We ran PBEsol on neutral interstitial hydrogen in ordered Ge₀.₅Si₂.₅C (space group Amm2) (supercell of 32 atoms) and found that its maximum displacement of a host atom from its unrelaxed position is 1.256 Å.

We ran r2SCAN on a neutral silicon monovacancy (next to 1 C) in GeSiCSn (space group P3m1) (supercell of 32 atoms) and found that its maximum displacement of a host atom from its unrelaxed position is 0.239 Å.

When neutral interstitial carbon in AgCuRu (space group I4mm) (supercell of 27 atoms) is calculated with PBEsol, the maximum displacement of a host atom from its unrelaxed position is 0.195 Å.

When a neutral native zinc interstitial in Zn₅Cd₅S₂Te₈ (space group P1) (supercell of 40 atoms) is calculated with PBEsol, the maximum displacement of a host atom from its unrelaxed position is 1.153 Å.

When a neutral native nitrogen interstitial in ordered Ge₁.₅Si₁.₅N₄ (space group P6̄) (supercell of 28 atoms) is calculated with LDA, the maximum displacement of a host atom from its unrelaxed position is 0.458 Å.

We ran r2SCAN on neutral interstitial hydrogen in rock-salt TiN (supercell of 32 atoms) and found that its maximum displacement of a host atom from its unrelaxed position is 0.125 Å.

When neutral interstitial boron in NiH (space group Fm3̄m) (supercell of 32 atoms) is calculated with PBEsol, the maximum displacement of a host atom from its unrelaxed position is 1.621 Å.

When neutral interstitial argon in Hg₃Cd₂ZnS₃Te₃ (space group Cm) (supercell of 36 atoms) is calculated with r2SCAN, the maximum displacement of a host atom from its unrelaxed position is 1.116 Å.

When a neutral native silicon interstitial in ordered Ge₀.₆₂₅Si₀.₃₇₅ (space group Pmm2) (supercell of 32 atoms) is calculated with r2SCAN, the maximum displacement of a host atom from its unrelaxed position is 0.072 Å.

We ran PBEsol on neutral interstitial nitrogen in Ni₃CoSi₈ (space group Cmmm) (supercell of 24 atoms) and found that its maximum displacement of a host atom from its unrelaxed position is 0.321 Å.

We ran rev-vdW-DF2 on neutral interstitial fluorine in Hf₂S₂SeTe (space group Pm) (supercell of 24 atoms) and found that its maximum displacement of a host atom from its unrelaxed position is 0.490 Å.

We ran PBEsol on neutral interstitial copper in tetrarooseveltite (BiAsO₄) (supercell of 24 atoms) and found that its maximum displacement of a host atom from its unrelaxed position is 0.452 Å.

We ran PBEsol on neutral interstitial lithium in Ti₂AlCuO₆ (space group R3) (supercell of 40 atoms) and found that its maximum displacement of a host atom from its unrelaxed position is 0.384 Å.

We ran PBE on a neutral N interstitial in rock-salt TaC (space group Fm-3m) (32-atom cell) and found that its maximum displacement of a host atom from its unrelaxed position is 0.255 Å.

We ran PBE on a neutral nitrogen monovacancy (site 8 of 8) in SnZrMg₄Si₂N₈ (space group P1) (supercell of 32 atoms) and found that its maximum displacement of a host atom from its unrelaxed position is 0.077 Å.

We ran PBE on a neutral O interstitial in HfTiO4 (space group P-421m) (24-atom cell) and found that its maximum displacement of a host atom from its unrelaxed position is 0.943 Å.

We ran PBE on a neutral boron monovacancy in Ta₃B₂ (space group P4/mbm) (supercell of 30 atoms) and found that its maximum displacement of a host atom from its unrelaxed position is 0.105 Å.

We ran PBEsol on a neutral nitrogen monovacancy in SnMg₂SiN₄ (space group I4̄) (supercell of 32 atoms) and found that its maximum displacement of a host atom from its unrelaxed position is 0.196 Å.

When a neutral lanthanum monovacancy in ThCr2Si2-type Co₂LaP₂ (space group I4/mmm) (supercell of 25 atoms) is calculated with PBEsol, the maximum displacement of a host atom from its unrelaxed position is 0.127 Å.

When a neutral oxygen monovacancy (4-fold site) in M-type TaLuO₄ (space group C2/c) (supercell of 24 atoms) is calculated with PBE, the maximum displacement of a host atom from its unrelaxed position is 0.100 Å.

When a neutral C interstitial in W2C (space group Pbcn) (24-atom cell) is calculated with PBEsol, the maximum displacement of a host atom from its unrelaxed position is 0.150 Å.

We ran PBEsol on a neutral O vacancy (next to 1 P) in Li2TaPO6 (space group R3) (40-atom cell) and found that its maximum displacement of a host atom from its unrelaxed position is 0.448 Å.

We ran PBEsol on a neutral native silicon interstitial in Sc₂Y₂Si₃ (space group P6̄m2) (supercell of 28 atoms) and found that its maximum displacement of a host atom from its unrelaxed position is 1.475 Å.

We ran PBEsol on a neutral Cu interstitial in Si2N2O (space group Cmc21) (30-atom cell) and found that its maximum displacement of a host atom from its unrelaxed position is 0.158 Å.